Compound & Space group & Case & Functional & E$_{surf}$ [J/m²] \\
\hline
Cd$_{3}$Hf$_{3}$O & Fd$\bar{3}$m, no. 227 & (311) face & r²SCAN+rVV10 & 1.5 \\